DFT results

## ZB ZnS(110) with H₂S at one per top Zn site, one in three dissociated to SH and H, etch step *Zn + *SH + HF(g) + HF(g) → *Zn-F + HF(g) + H2S(g) (HF turning SH into H2S, with a second HF as the proton's relay), 1.22 nm² cell
r2SCAN+rVV10 results
remark: the reference surface relaxed to a lower form
ΔZPE for co-adsorbing both reactant molecules prior to reaction: 0.14 eV

## β-Si3N4(0001) with 6.0 NH2 and 6.0 NH per nm², etch step (*N)2(*NH)SiF + HF(g) + HF(g) → (*N)2SiF2···*NH2 + HF(g) (HF adding across the Si-N back bond (to *NH), with a second HF as the proton's relay), 1.50 nm² cell
r2SCAN+rVV10 results
remark: a proton is already shared or passed in the adsorbed state
ΔZPE for co-adsorbing both reactant molecules prior to reaction: 0.17 eV

## α-quartz SiO2(0001) with 9.7 geminal silanols per nm², etch step (*O)2SiF2 + HF(g) + NH3(g) → (*O)SiF3 + *OH + NH3(g) (HF breaking the Si-O back bond, with NH3 as the proton's relay), 1.44 nm² cell
r2SCAN+rVV10 results
ΔZPE for co-adsorbing both reactant molecules prior to reaction: 0.16 eV
zero-point energy correction to the reaction energy, from separated reactants to separated products: 0.10 eV

## 4H-SiC(000-1), with one H on each top C atom, etch step (*Si)3CH + HF(g) + H2O(g) → (*Si)3CF + H2(g) + H2O(g) (HF replacing H, with H2O as the proton's relay), 0.98 nm² cell
r2SCAN+rVV10 results
remark: on the hexagonally stacked one of this polytype's two terraces
ΔZPE for co-adsorption of both molecules prior to reaction: 0.15 eV
zero-point energy correction to the reaction energy from separated reactants to separated products: -0.20 eV

## fluorinated anatase TiO₂(101) with 5.2 terminal and 5.2 bridging F per nm², etch step *TiF + *O + HF(g) + H2O(g) → *TiF-F + *O-H + H2O(g), where F is shared with Ti (HF splitting its H-F bond over TiF and O, with H2O as the proton's relay), at a site with one Ti that starts bonded to O at 1.86, O at 1.93, O at 1.93, O at 1.96, O at 2.00 and F at 1.98 Å, 1.16 nm² cell
r2SCAN+rVV10 results
ΔZPE for co-adsorption of both molecules prior to reaction: 0.16 eV
zero-point energy correction to the reaction energy from separated reactants to separated products: 0.15 eV